Calculated properties

At the PET-OMAD-S (machine-learned potential) level, Al-site Ge (GeAl) (site 2 of 2) in monoclinic ordered Sc0.5Al0.5N (space group C2/m) (1 in 6) shows a ΔE_sub of 3.39 eV.